| formula | symmetry | case | theory | VBM depth below vacuum [eV] |
|---|---|---|---|---|
| rhombohedral La₂CoAlO₆ | R3̄ | (112̄0) surface plane, 10.7 Å film | r²SCAN+rVV10 | 5.61 |